DFT (r2SCAN) gives trigonal Be1 Se1 Te1 Zn1 [No. 156] (at 0.5 GPa) a cell length a of 3.983 Å, a lattice parameter c of 6.556 Å, a crystallographic density Dx of 5.178 g/cc, an average distance from each atom to its closest neighbor of 2.342 Å, a shortest Te nearest-neighbour distance of 2.449 Å and a longest center-to-vertex distance in the Te coordination polyhedron of 2.624 Å.
DFT (r2SCAN) gives tetragonal La2 O2 Se1 [No. 139] (+1% biaxial strain in the (001) plane) a cell length a of 4.060 Å, a lattice parameter c of 12.68 Å, a crystallographic density Dx of 6.175 g/cc, an average distance from each atom to its closest neighbor of 2.590 Å, a shortest Se nearest-neighbour distance of 3.469 Å and a longest center-to-vertex distance in the Se coordination polyhedron of 4.394 Å.
Experimentally, Al1 C1 Ti2 (211 MAX phase, P63/mmc) has a density of 4.1 g/cm³. DFT (r2SCAN) gives rhombohedral Al1 C1 Ti2 [No. 166] a cell length a of 3.056 Å, a lattice parameter c of 20.66 Å, a crystallographic density Dx of 4.017 g/cc and an average distance from each atom to its closest neighbor of 2.302 Å.
Experimentally, unstrained K1 La1 S2 (α-NaFeO2 type, R-3m) has a = 4.264 Å (X-ray diffraction). DFT (r2SCAN) gives rhombohedral K1 La1 S2 [No. 166] (-1.5% uniaxial strain along [1-100]) a cell length a of 4.247 Å, a lattice parameter c of 22.05 Å, a crystallographic density Dx of 3.469 g/cc, an average distance from each atom to its closest neighbor of 2.986 Å, a shortest S nearest-neighbour distance of 2.901 Å and a longest center-to-vertex distance in the S coordination polyhedron of 3.260 Å.
hybrid DFT (HSE06) gives double perovskite Ba2CdTeO6 a cell length a of 8.367 Å, a crystallographic density Dx of 6.926 g/cc and an average distance from each atom to its closest neighbor of 2.162 Å.
hybrid DFT (HSE06) predicts that orthorhombic Ge1 O4 Zr1 [No. 65] has a cell length a of 6.505 Å, a b-axis length of 6.664 Å, a lattice parameter c of 3.059 Å, a crystallographic density Dx of 5.706 g/cc, an average distance from each atom to its closest neighbor of 1.933 Å and a shortest Ge nearest-neighbour distance of 1.877 Å.
DFT (r2SCAN) predicts that SrPdCu4 [P-6m2] has a cell length a of 5.226 Å, a lattice parameter c of 4.108 Å, a crystallographic density Dx of 7.660 g/cc and an average distance from each atom to its closest neighbor of 2.614 Å.
DFT (r2SCAN) predicts that trigonal Al2 Ga1 N3 [No. 156] (at 4.5 GPa) has a cell length a of 3.099 Å, a lattice parameter c of 7.594 Å, a crystallographic density Dx of 4.356 g/cc, an average distance from each atom to its closest neighbor of 1.884 Å, a shortest Ga nearest-neighbour distance of 1.917 Å and a longest center-to-vertex distance in the Ga coordination polyhedron of 1.946 Å.